[harmonic transition-state theory on r2SCAN+rVV10//rev-vdW-DF2] loss of one H atom from adsorbed CH₃OH to the Ru(0001) surface, leaving CH₂OH* and H*, at an oxygen precoverage of 5.9 atoms per nm², slab cell with a surface area of 1.02 nm² (remark: the same calculation in rev-vdW-DF2 missed its lab check on clean surfaces' barriers; the barrier may be too high, as the path starts above the reactants' lowest state; any barrier to entering the layer is left out): log10 of the reaction probability per collision from the gas (300 °C, if the layer doesn't block it) = -2.7
[harmonic transition-state theory on RPBE//rev-vdW-DF2] HCOOH* dissociation to COOH* + H* on N(CH₃)₂/Mo(110) with 2.7 N(CH₃)₂ species/nm², slab cell with a surface area of 1.12 nm² (remark: any barrier to entering the layer is left out): log10 of the reaction probability per collision from the gas (300 °C, if the layer doesn't block it) = -1.7
[harmonic transition-state theory on RPBE//rev-vdW-DF2] the reaction CH3CH2I* → CH3CHI* + H* on Ir(111) precovered with 7.8 CO per nm², 1.03 nm² cell (remark: the barrier may be too high, as the path starts above the reactants' lowest state; the layer rearranges into a higher form than its reference, and a lower one may exist): log10 of the reaction probability per collision from the gas (300 °C, if the layer doesn't block it) = -27.8
[harmonic transition-state theory on RPBE//rev-vdW-DF2] the reaction SiH2I2* → SiH2I* + I* on Si-terminated CoSi2(111) precovered with 2.7 Me-amd per nm², 1.49 nm² cell, Me-amd: N,N'-dimethylacetamidinate (remark: the layer has a lower arrangement that the search missed; the barrier may be too low, as DFT didn't follow the whole path): log10 of the reaction probability per collision from the gas (300 °C, if the layer doesn't block it) = -16.4
[harmonic transition-state theory on RPBE//rev-vdW-DF2] reaction Rh(EtCp)(chd)* → Rh(cyclo[CH2CHCHCHCHCH])(EtCp)* + H* on Rh(111) precovered with 7.6 CO per nm², 1.57 nm² cell, chd: 1,3-cyclohexadiene (remark: any barrier to entering the layer is left out; may be too fast, as any rise to the separated fragments isn't counted): log10 of the reaction probability per collision from the gas (300 °C, if the layer doesn't block it) = -14.2